Simulation summary

Co2 Cu1 O8 P2 (P-1); r2SCAN+U; largest spin moment within a sphere: 2.59 μB